First-principles data

Task: estimate the PBEsol + Boltzmann transport with a constant relaxation time result for rock salt ScS (after r2SCAN structural relaxation) (remark: the same calculation in r2SCAN missed its lab check on Hall coefficients for a constant mean free path).
Answer: ordinary Hall effect (OHE) coefficient at 295 K (weak field, negative for electrons) -1.76 ×10⁻¹⁰ m³/C

Q: What does r2SCAN + SOC + Boltzmann transport with a constant mean free path give for Bi9I2 [P21/m, No. 11] (structure optimized with r2SCAN, axes chosen so that c > a > b) (remark: the same calculation in r2SCAN missed its lab check; without dispersion, so weakly bound layers or chains may lie too far apart; the mean Hall coefficient's sign depends on the scattering that is assumed; so anisotropic that a polycrystal's value can lie far from the mean)?
A: The ordinary Hall coefficient R_0 in the weak-field limit at 295 K, averaged over directions (negative for electron-like carriers) is 29.4 ×10⁻¹⁰ m³/C.

Task: estimate the PBEsol + Boltzmann transport with a constant mean free path result for B2 LiPd (after r2SCAN structural relaxation) (remark: the same calculation in r2SCAN missed its lab check).
Answer: ordinary Hall effect (OHE) coefficient at 295 K (weak field, negative for electrons) 0.025 ×10⁻¹⁰ m³/C

Task: estimate the r2SCAN + SOC + Boltzmann transport with a constant relaxation time result for SrPb [Cmcm] (r2SCAN structure, axes c < a < b) (remark: the same calculation in r2SCAN missed its lab check on Hall coefficients for a constant mean free path; a component's sign depends on the scattering that is assumed; so anisotropic that a polycrystal's value can lie far from the mean).
Answer: ordinary low-field Hall coefficient R_H for B ∥ a at 295 K (negative for electrons) -16.2 ×10⁻¹⁰ m³/C, ordinary R_H at 295 K (H ∥ b, low-field limit, negative if electron-like) 9.66 ×10⁻¹⁰ m³/C, ordinary weak-field Hall coefficient at 295 K with the field along the c axis (negative for electron-like carriers) -5.25 ×10⁻¹⁰ m³/C and ordinary Hall coefficient R_0 in the weak-field limit at 295 K, averaged over directions (negative for electron-like carriers) -3.93 ×10⁻¹⁰ m³/C

Q: What does HSE06 + Boltzmann transport with a constant relaxation time give for LuPdGa [Pnma, No. 62] (structure optimized with r2SCAN, axes chosen so that c > a > b) (remark: the same calculation in r2SCAN missed its lab check on Hall coefficients for a constant mean free path; a component's sign depends on the scattering that is assumed; may not be converged; so anisotropic that a polycrystal's value can lie far from the mean)?
A: The ordinary low-field Hall coefficient R_H for B ∥ a at 295 K (negative for electrons) is 3.01 ×10⁻¹⁰ m³/C, the ordinary R_H at 295 K (H ∥ b, low-field limit, negative if electron-like) is 0.251 ×10⁻¹⁰ m³/C, the ordinary weak-field Hall coefficient at 295 K with the field along the c axis (negative for electron-like carriers) is -0.102 ×10⁻¹⁰ m³/C and the ordinary Hall coefficient R_0 in the weak-field limit at 295 K, averaged over directions (negative for electron-like carriers) is 1.05 ×10⁻¹⁰ m³/C.

Q: What does PBEsol + Boltzmann transport with a constant mean free path give for orthorhombic SrNbO3 (r2SCAN-relaxed structure, a < c < b) (remark: the same calculation in r2SCAN missed its lab check)?
A: The ordinary low-field Hall coefficient R_H for B ∥ a at 295 K (negative for electrons) is -3.08 ×10⁻¹⁰ m³/C, the ordinary R_H at 295 K (H ∥ b, low-field limit, negative if electron-like) is -3.12 ×10⁻¹⁰ m³/C, the ordinary weak-field Hall coefficient at 295 K with the field along the c axis (negative for electron-like carriers) is -3.05 ×10⁻¹⁰ m³/C and the ordinary Hall coefficient R_0 in the weak-field limit at 295 K, averaged over directions (negative for electron-like carriers) is -3.08 ×10⁻¹⁰ m³/C.

Q: What does HSE06 + Boltzmann transport with a constant relaxation time give for Ir3Ge7 [Im-3m, No. 229] (after r2SCAN structural relaxation) (remark: the same calculation in r2SCAN missed its lab check on Hall coefficients for a constant mean free path; its Fermi surface is small, so slight doping could change this greatly)?
A: The ordinary Hall effect (OHE) coefficient at 295 K (weak field, negative for electrons) is 499 ×10⁻¹⁰ m³/C.

Task: estimate the LAK + Boltzmann transport with a constant relaxation time result for A15 Mo3Ga (after r2SCAN structural relaxation) (remark: the same calculation in r2SCAN missed its lab check on Hall coefficients for a constant mean free path).
Answer: ordinary Hall effect (OHE) coefficient at 295 K (weak field, negative for electrons) -1.27 ×10⁻¹⁰ m³/C

Task: estimate the r2SCAN + Boltzmann transport with a constant relaxation time result for alpha-Ti (after r2SCAN structural relaxation) (remark: this method missed its lab check on Hall coefficients for a constant mean free path; the lattice has imaginary phonons at 295 K in one or more functionals).
Answer: ordinary low-field Hall coefficient R_H for B ∥ a at 295 K (negative for electrons) -1.35 ×10⁻¹⁰ m³/C, ordinary weak-field Hall coefficient at 295 K with the field along the c axis (negative for electron-like carriers) 1.05 ×10⁻¹⁰ m³/C and ordinary Hall coefficient R_0 in the weak-field limit at 295 K, averaged over directions (negative for electron-like carriers) -0.549 ×10⁻¹⁰ m³/C

Task: estimate the HSE06 + Boltzmann transport with a constant mean free path result for RhGa3 [Cmcm, No. 63] (r2SCAN-relaxed structure, a < c < b) (remark: the same calculation in r2SCAN missed its lab check).
Answer: ordinary low-field Hall coefficient R_H for B ∥ a at 295 K (negative for electrons) 3.01 ×10⁻¹⁰ m³/C, ordinary R_H at 295 K (H ∥ b, low-field limit, negative if electron-like) 1.63 ×10⁻¹⁰ m³/C, ordinary weak-field Hall coefficient at 295 K with the field along the c axis (negative for electron-like carriers) 0.925 ×10⁻¹⁰ m³/C and ordinary Hall coefficient R_0 in the weak-field limit at 295 K, averaged over directions (negative for electron-like carriers) 1.85 ×10⁻¹⁰ m³/C

Q: What does r2SCAN + Boltzmann transport with a constant relaxation time give for D023-ZrGa3 [I4/mmm] (r2SCAN structure) (remark: this method missed its lab check on Hall coefficients for a constant mean free path; so anisotropic that a polycrystal's value can lie far from the mean)?
A: The ordinary low-field Hall coefficient R_H for B ∥ a at 295 K (negative for electrons) is -4.62 ×10⁻¹⁰ m³/C, the ordinary weak-field Hall coefficient at 295 K with the field along the c axis (negative for electron-like carriers) is -2.33 ×10⁻¹⁰ m³/C and the ordinary Hall coefficient R_0 in the weak-field limit at 295 K, averaged over directions (negative for electron-like carriers) is -3.86 ×10⁻¹⁰ m³/C.

Q: What does LAK + Boltzmann transport with a constant mean free path give for LaAu [Pnma, No. 62] (r2SCAN-optimized geometry with lattice parameters b < c < a) (remark: the same calculation in r2SCAN missed its lab check; a component's sign depends on the scattering that is assumed)?
A: The ordinary low-field Hall coefficient R_H for B ∥ a at 295 K (negative for electrons) is -0.823 ×10⁻¹⁰ m³/C, the ordinary R_H at 295 K (H ∥ b, low-field limit, negative if electron-like) is 0.168 ×10⁻¹⁰ m³/C, the ordinary weak-field Hall coefficient at 295 K with the field along the c axis (negative for electron-like carriers) is -7.16 ×10⁻¹⁰ m³/C and the ordinary Hall coefficient R_0 in the weak-field limit at 295 K, averaged over directions (negative for electron-like carriers) is -2.61 ×10⁻¹⁰ m³/C.

Task: estimate the PBEsol + Boltzmann transport with a constant mean free path result for Hf2Pd [I4/mmm] (r2SCAN structure) (remark: the same calculation in r2SCAN missed its lab check).
Answer: ordinary low-field Hall coefficient R_H for B ∥ a at 295 K (negative for electrons) 2.31 ×10⁻¹⁰ m³/C, ordinary weak-field Hall coefficient at 295 K with the field along the c axis (negative for electron-like carriers) -0.722 ×10⁻¹⁰ m³/C and ordinary Hall coefficient R_0 in the weak-field limit at 295 K, averaged over directions (negative for electron-like carriers) 1.30 ×10⁻¹⁰ m³/C

Q: What does PBEsol + Boltzmann transport with a constant mean free path give for Hf2Ag [I4/mmm, No. 139] (after r2SCAN structural relaxation) (remark: the same calculation in r2SCAN missed its lab check)?
A: The ordinary low-field Hall coefficient R_H for B ∥ a at 295 K (negative for electrons) is 4.18 ×10⁻¹⁰ m³/C, the ordinary weak-field Hall coefficient at 295 K with the field along the c axis (negative for electron-like carriers) is 2.41 ×10⁻¹⁰ m³/C and the ordinary Hall coefficient R_0 in the weak-field limit at 295 K, averaged over directions (negative for electron-like carriers) is 3.59 ×10⁻¹⁰ m³/C.

Q: What does PBEsol + Boltzmann transport with a constant mean free path give for LaIr2Si2 [P4/nmm, No. 129] (after r2SCAN structural relaxation) (remark: the same calculation in r2SCAN missed its lab check; so anisotropic that a polycrystal's value can lie far from the mean)?
A: The ordinary low-field Hall coefficient R_H for B ∥ a at 295 K (negative for electrons) is 3.36 ×10⁻¹⁰ m³/C, the ordinary weak-field Hall coefficient at 295 K with the field along the c axis (negative for electron-like carriers) is 0.704 ×10⁻¹⁰ m³/C and the ordinary Hall coefficient R_0 in the weak-field limit at 295 K, averaged over directions (negative for electron-like carriers) is 2.48 ×10⁻¹⁰ m³/C.

Task: estimate the HSE06 + Boltzmann transport with a constant mean free path result for rutile NbO2 [P42/mnm] (r2SCAN structure) (remark: the same calculation in r2SCAN missed its lab check; the lattice has imaginary phonons at 295 K in one or more functionals; so anisotropic that a polycrystal's value can lie far from the mean).
Answer: ordinary low-field Hall coefficient R_H for B ∥ a at 295 K (negative for electrons) -2.80 ×10⁻¹⁰ m³/C, ordinary weak-field Hall coefficient at 295 K with the field along the c axis (negative for electron-like carriers) -16.5 ×10⁻¹⁰ m³/C and ordinary Hall coefficient R_0 in the weak-field limit at 295 K, averaged over directions (negative for electron-like carriers) -7.36 ×10⁻¹⁰ m³/C

Q: What does LAK + Boltzmann transport with a constant mean free path give for NbPSe [Immm, No. 71] (relaxed using the r2SCAN functional, a the shortest axis and c the longest) (remark: the same calculation in r2SCAN missed its lab check; a component's sign depends on the scattering that is assumed; so anisotropic that a polycrystal's value can lie far from the mean)?
A: The ordinary low-field Hall coefficient R_H for B ∥ a at 295 K (negative for electrons) is -2.21 ×10⁻¹⁰ m³/C, the ordinary R_H at 295 K (H ∥ b, low-field limit, negative if electron-like) is -11.4 ×10⁻¹⁰ m³/C, the ordinary weak-field Hall coefficient at 295 K with the field along the c axis (negative for electron-like carriers) is -4.90 ×10⁻¹⁰ m³/C and the ordinary Hall coefficient R_0 in the weak-field limit at 295 K, averaged over directions (negative for electron-like carriers) is -6.16 ×10⁻¹⁰ m³/C.

Q: What does HSE06 + Boltzmann transport with a constant mean free path give for HfNiSi [Pnma, No. 62] (structure optimized with r2SCAN, axes chosen so that c > a > b) (remark: the same calculation in r2SCAN missed its lab check; its Fermi surface is small, so slight doping could change this greatly; a component's sign depends on the scattering that is assumed)?
A: The ordinary low-field Hall coefficient R_H for B ∥ a at 295 K (negative for electrons) is -293 ×10⁻¹⁰ m³/C, the ordinary R_H at 295 K (H ∥ b, low-field limit, negative if electron-like) is 60.2 ×10⁻¹⁰ m³/C, the ordinary weak-field Hall coefficient at 295 K with the field along the c axis (negative for electron-like carriers) is 89.9 ×10⁻¹⁰ m³/C and the ordinary Hall coefficient R_0 in the weak-field limit at 295 K, averaged over directions (negative for electron-like carriers) is -47.5 ×10⁻¹⁰ m³/C.

Task: estimate the r2SCAN + Boltzmann transport with a constant mean free path result for SrZn5 [P6/mmm, No. 191] (after r2SCAN structural relaxation) (remark: this method missed its lab check).
Answer: ordinary low-field Hall coefficient R_H for B ∥ a at 295 K (negative for electrons) 1.72 ×10⁻¹⁰ m³/C, ordinary weak-field Hall coefficient at 295 K with the field along the c axis (negative for electron-like carriers) 0.203 ×10⁻¹⁰ m³/C and ordinary Hall coefficient R_0 in the weak-field limit at 295 K, averaged over directions (negative for electron-like carriers) 1.22 ×10⁻¹⁰ m³/C

Task: estimate the r2SCAN + SOC + Boltzmann transport with a constant relaxation time result for Mo2NiB2 [Immm] (r2SCAN structure, axes a < b < c) (remark: the same calculation in r2SCAN missed its lab check on Hall coefficients for a constant mean free path).
Answer: ordinary low-field Hall coefficient R_H for B ∥ a at 295 K (negative for electrons) 3.61 ×10⁻¹⁰ m³/C, ordinary R_H at 295 K (H ∥ b, low-field limit, negative if electron-like) -6.08 ×10⁻¹⁰ m³/C, ordinary weak-field Hall coefficient at 295 K with the field along the c axis (negative for electron-like carriers) 2.71 ×10⁻¹⁰ m³/C and ordinary Hall coefficient R_0 in the weak-field limit at 295 K, averaged over directions (negative for electron-like carriers) 0.082 ×10⁻¹⁰ m³/C

Task: estimate the HSE06 + Boltzmann transport with a constant mean free path result for HgTaS2 [R-3m, No. 166] (after r2SCAN structural relaxation) (remark: the same calculation in r2SCAN missed its lab check; without dispersion, so weakly bound layers or chains may lie too far apart; the lattice has imaginary phonons at 295 K in one or more functionals; so anisotropic that a polycrystal's value can lie far from the mean).
Answer: ordinary low-field Hall coefficient R_H for B ∥ a at 295 K (negative for electrons) -1.66 ×10⁻¹⁰ m³/C, ordinary weak-field Hall coefficient at 295 K with the field along the c axis (negative for electron-like carriers) -3.68 ×10⁻¹⁰ m³/C and ordinary Hall coefficient R_0 in the weak-field limit at 295 K, averaged over directions (negative for electron-like carriers) -2.33 ×10⁻¹⁰ m³/C

Q: What does r2SCAN + Boltzmann transport with electron-phonon scattering give for tetragonal SnP (remark: this method missed its lab check on Hall coefficients for a constant mean free path; so anisotropic that a polycrystal's value can lie far from the mean)?
A: The ordinary low-field Hall coefficient R_H for B ∥ a at 295 K (negative for electrons) is -2.22 ×10⁻¹⁰ m³/C, the ordinary weak-field Hall coefficient at 295 K with the field along the c axis (negative for electron-like carriers) is -2.40 ×10⁻¹⁰ m³/C, the ordinary Hall coefficient R_0 in the weak-field limit at 295 K, averaged over directions (negative for electron-like carriers) is -2.28 ×10⁻¹⁰ m³/C and the phonon-limited Hall mobility at 295 K from direction-averaged transport coefficients is 27 cm2/V·s.

Q: What does r2SCAN + SOC + Boltzmann transport with a constant relaxation time give for Zr5ZnSb3 [P63/mcm, No. 193] (after r2SCAN structural relaxation) (remark: the same calculation in r2SCAN missed its lab check on Hall coefficients for a constant mean free path)?
A: The ordinary low-field Hall coefficient R_H for B ∥ a at 295 K (negative for electrons) is 7.75 ×10⁻¹⁰ m³/C, the ordinary weak-field Hall coefficient at 295 K with the field along the c axis (negative for electron-like carriers) is -25.7 ×10⁻¹⁰ m³/C and the ordinary Hall coefficient R_0 in the weak-field limit at 295 K, averaged over directions (negative for electron-like carriers) is -3.41 ×10⁻¹⁰ m³/C.

Task: estimate the r2SCAN + Boltzmann transport with a constant mean free path result for Ca4In2N [I41/amd, No. 141] (after r2SCAN structural relaxation) (remark: this method missed its lab check; so anisotropic that a polycrystal's value can lie far from the mean).
Answer: ordinary low-field Hall coefficient R_H for B ∥ a at 295 K (negative for electrons) 17.8 ×10⁻¹⁰ m³/C, ordinary weak-field Hall coefficient at 295 K with the field along the c axis (negative for electron-like carriers) 6.82 ×10⁻¹⁰ m³/C and ordinary Hall coefficient R_0 in the weak-field limit at 295 K, averaged over directions (negative for electron-like carriers) 14.2 ×10⁻¹⁰ m³/C

Q: What does r2SCAN + Boltzmann transport with a constant relaxation time give for YNiSi [Pnma, No. 62] (structure optimized with r2SCAN, axes chosen so that c > a > b) (remark: this method missed its lab check on Hall coefficients for a constant mean free path; so anisotropic that a polycrystal's value can lie far from the mean)?
A: The ordinary low-field Hall coefficient R_H for B ∥ a at 295 K (negative for electrons) is 5.57 ×10⁻¹⁰ m³/C, the ordinary R_H at 295 K (H ∥ b, low-field limit, negative if electron-like) is -1.07 ×10⁻¹⁰ m³/C, the ordinary weak-field Hall coefficient at 295 K with the field along the c axis (negative for electron-like carriers) is 3.06 ×10⁻¹⁰ m³/C and the ordinary Hall coefficient R_0 in the weak-field limit at 295 K, averaged over directions (negative for electron-like carriers) is 2.52 ×10⁻¹⁰ m³/C.

Q: What does RPBE + Boltzmann transport with electron-phonon scattering give for B2 LuHg (remark: the same calculation in r2SCAN missed its lab check on Hall coefficients for a constant mean free path)?
A: The ordinary Hall effect (OHE) coefficient at 295 K (weak field, negative for electrons) is 1.06 ×10⁻¹⁰ m³/C and the μ_Hall (T = 295 K, e-ph scattering only) is 5.6 cm2/V·s.

Task: estimate the r2SCAN + Boltzmann transport with a constant mean free path result for SrMgPt [Pnma, No. 62] (structure optimized with r2SCAN, axes chosen so that c > a > b) (remark: this method missed its lab check; the mean Hall coefficient's sign depends on the scattering that is assumed; the bands' parts of the mean Hall coefficient nearly cancel, so unequal scattering could change even its sign).
Answer: ordinary low-field Hall coefficient R_H for B ∥ a at 295 K (negative for electrons) -2.48 ×10⁻¹⁰ m³/C, ordinary R_H at 295 K (H ∥ b, low-field limit, negative if electron-like) 0.899 ×10⁻¹⁰ m³/C, ordinary weak-field Hall coefficient at 295 K with the field along the c axis (negative for electron-like carriers) -3.17 ×10⁻¹⁰ m³/C and ordinary Hall coefficient R_0 in the weak-field limit at 295 K, averaged over directions (negative for electron-like carriers) -1.58 ×10⁻¹⁰ m³/C

Q: What does LAK + Boltzmann transport with a constant mean free path give for Lu4Rh7Ge6 [Im-3m] (r2SCAN structure) (remark: the same calculation in r2SCAN missed its lab check; the mean Hall coefficient's sign depends on the scattering that is assumed)?
A: The ordinary Hall effect (OHE) coefficient at 295 K (weak field, negative for electrons) is 4.75 ×10⁻¹⁰ m³/C.

Q: What does PBEsol + Boltzmann transport with a constant mean free path give for B2 LuAu (after r2SCAN structural relaxation) (remark: the same calculation in r2SCAN missed its lab check)?
A: The ordinary Hall effect (OHE) coefficient at 295 K (weak field, negative for electrons) is 0.682 ×10⁻¹⁰ m³/C.

Task: estimate the r2SCAN + Boltzmann transport with a constant mean free path result for YPd2Ga [Pnma] (r2SCAN structure, axes c < b < a) (remark: this method missed its lab check).
Answer: ordinary low-field Hall coefficient R_H for B ∥ a at 295 K (negative for electrons) 1.46 ×10⁻¹⁰ m³/C, ordinary R_H at 295 K (H ∥ b, low-field limit, negative if electron-like) 3.53 ×10⁻¹⁰ m³/C, ordinary weak-field Hall coefficient at 295 K with the field along the c axis (negative for electron-like carriers) 3.79 ×10⁻¹⁰ m³/C and ordinary Hall coefficient R_0 in the weak-field limit at 295 K, averaged over directions (negative for electron-like carriers) 2.93 ×10⁻¹⁰ m³/C

Q: What does r2SCAN + SOC + Boltzmann transport with a constant relaxation time give for Na3Pt4Ge4 [I-43m, No. 217] (after r2SCAN structural relaxation) (remark: the same calculation in r2SCAN missed its lab check on Hall coefficients for a constant mean free path)?
A: The ordinary Hall effect (OHE) coefficient at 295 K (weak field, negative for electrons) is 0.242 ×10⁻¹⁰ m³/C.

Q: What does r2SCAN + Boltzmann transport with a constant relaxation time give for YRhB4 [Pbam, No. 55] (crystal structure from r2SCAN, cell edges c, a, b in order of increasing length) (remark: this method missed its lab check on Hall coefficients for a constant mean free path; the mean Hall coefficient's sign depends on the scattering that is assumed)?
A: The ordinary low-field Hall coefficient R_H for B ∥ a at 295 K (negative for electrons) is 2.50 ×10⁻¹⁰ m³/C, the ordinary R_H at 295 K (H ∥ b, low-field limit, negative if electron-like) is 5.61 ×10⁻¹⁰ m³/C, the ordinary weak-field Hall coefficient at 295 K with the field along the c axis (negative for electron-like carriers) is -4.00 ×10⁻¹⁰ m³/C and the ordinary Hall coefficient R_0 in the weak-field limit at 295 K, averaged over directions (negative for electron-like carriers) is 1.37 ×10⁻¹⁰ m³/C.